Calculated properties

Task: estimate the DFT (PBEsol) result for the band of the N-H stretch of NH bonded to Hf and N (one mode per cell) at the reacting site after the step O-HfCl3* + N2H4 → O-HfCl2(NHNH2)* + HCl (earlier: HfCl4 binds at O-H and loses Cl as HCl) on α-cristobalite SiO$_2$(101) slab bearing 4.9 single silanols (≡Si-OH) per square nanometer of surface (1.6 nm² cell) (remark: such values missed their lab check in r2SCAN+rVV10; the product may have lower forms).
Answer: harmonic vibrational wavenumber ν̃ 3400 cm^-1

Q: What does r2SCAN meta-GGA give for interstitial C next to interstitial N in diamond cubic Si (space group Fd-3m) (charge 0, Cs symmetry, local vibrational mode: the 6th highest of 6, mostly of atoms other than the defect's N and C)?
A: The ω$_{harm}$ is 536 cm^-1, the harmonic LVM frequency (defect nitrogen as ¹⁵N instead of ¹⁴N) is 536 cm^-1 and the harmonic LVM frequency (defect carbon as ¹³C instead of ¹²C) is 536 cm^-1.